{"formula": "LuTe2Tl", "sg": "R-3m", "xc": "r2SCAN+rVV10 and r2SCAN", "mean LO phonon frequency ωLO [meV]": 15}
{"formula": "wolframite-type InVO4", "sg": "P2/c", "xc": "r2SCAN meta-GGA", "mean LO phonon frequency ωLO [meV]": 64}